crystal & space group & experiment & functional & E$_f$ [eV atom⁻¹] \\
\hline
Cs$_2$KCl$_3$ & P-3m1 & - & r²SCAN+rVV10 & -2.29 \\
Cs$_3$SbCl$_7$ & P4/mbm & - & r²SCAN+rVV10 & -1.77 \\
C$_{10}$H$_6$N$_8$ & P2$_1$/c & - & r²SCAN+rVV10 & 0.22 \\
Zr$_2$Rh$_{12}$P$_7$ & P-3 & - & r2SCAN meta-GGA & -0.93 \\
Np$_2$O$_2$Cl$_4$F & Cmmm & - & r2SCAN meta-GGA & -2.65 \\
Fr$_2$CoCrS$_4$ & Fddd & - & r²SCAN+rVV10 & -1.03 \\
RbS$_3$ & P-1 & - & r²SCAN+rVV10 & -0.61 \\
TlAc$_3$O$_3$ & C2/m & - & r²SCAN+rVV10 & -2.75 \\
EuRu$_2$Ge$_2$ & I4/mmm & - & r2SCAN meta-GGA & -0.61 \\
V$_6$O$_{11}$F & C2 & - & r²SCAN+U & -2.53 \\
La$_4$Co$_2$Ni & I-42d & - & r2SCAN meta-GGA & 0.00 \\
La$_3$CoSn$_3$ & C2/m & - & r2SCAN meta-GGA & -0.70 \\
LiAg$_2$AuBr$_6$ & P1 & - & r²SCAN+rVV10 & -0.55 \\
Ti$_2$VSbN & Cmcm & - & r2SCAN meta-GGA & -0.98 \\
Th(AsO$_4$)F & C2/m & - & r2SCAN meta-GGA & -2.86 \\
DyCoH$_6$ & R-3m & - & r2SCAN meta-GGA & -0.41 \\
V$_7$P$_4$ & C2/m & - & r2SCAN meta-GGA & -0.91 \\
Sn$_2$TaNbS$_4$ & P-6m2 & - & r2SCAN meta-GGA & -0.96 \\
ScMn$_5$Pt$_6$ & Cmmm & - & r2SCAN meta-GGA & -0.83 \\
Ba3BiAs & Cmmm & - & r²SCAN+rVV10 & -1.18 \\
Cu$_4$Zn$_5$ & I4/mmm & - & r2SCAN meta-GGA & -0.08 \\
Ba2ScGaTe5 & Cmc21 & - & r²SCAN+rVV10 & -1.47 \\
La6CoNiAg2 & R-3 & - & r2SCAN meta-GGA & -0.10 \\
Rb$_3$Pa$_3$UN$_8$ & R-3m & - & r2SCAN meta-GGA & -1.39 \\
MgRhGa & I4mm & - & r2SCAN meta-GGA & -0.54 \\
RhPdCuSn & F-43m & - & r2SCAN meta-GGA & -0.36 \\
PbCd$_5$Cl$_{12}$ & C2/m & - & r²SCAN+rVV10 & -1.41 \\
La$_4$SnGe & P2$_1$/m & - & r2SCAN meta-GGA & -0.70 \\
Nb3AuZn & P213 & - & r2SCAN meta-GGA & -0.13 \\
RbLiU$_2$Se$_5$ & I4/mcm & - & r²SCAN+rVV10 & -1.55 \\
Nb$_6$IrAu & Pm-3 & - & r2SCAN meta-GGA & -0.31 \\
In$_2$Te & Cmcm & In2Te (orthorhombic, Pnnm): formation enthalpy -79.9 kJ/mol (298 K) & r²SCAN+rVV10 & -0.25 \\